r²SCAN+U gives Mn7O12 [Im-3, #204] a magnetic moment on the oxygen atom of -0.03 μB. r²SCAN+rVV10 predicts that AsCs2In [Amm2, #38] has an energy spacing of the two uppermost valence bands of 0.75 eV. r²SCAN+rVV10 gives Bi3La2Y [I4/mmm, #139] an electric field gradient Vzz at La of 1.32 ×10²¹ V/m², an EFG asymmetry (La) of 0.00, a La NQCC (absolute value) of 6.59 MHz, a highest nuclear quadrupole resonance frequency of lanthanum of 1.41 MHz, an electric field gradient Vzz at Y of -2.32 ×10²¹ V/m² and an EFG asymmetry (Y) of 0.00. DFT (r2SCAN) gives GeLiPaS4 [Imma, #74] an E_hull of 52 meV/atom, an atomisation energy per atom of 4.65 eV per atom, a mass density of 4.30 g/cm^3 and a SOC-corrected formation energy of -1.281 eV per atom.